First-principles data

a-SiO2, one Ne atom | rev-vdW-DF2 on r²SCAN+rVV10 geometries (remark: not checked against measurements; a learned potential made the glass) | activation energy for permeation, from the gas phase to the top of the easiest path through the glass (median of 5 cells) 0.41 eV | median diffusion barrier over 5 cells (highest point on the lowest-barrier path through the glass, relative to the lowest-energy site) 0.51 eV